{"compound": "O2BrF", "space_group": "Cc", "system": "external pressure of 1 GPa", "method": "GLLB-SC", "calculated smallest direct gap [eV]": 4.773}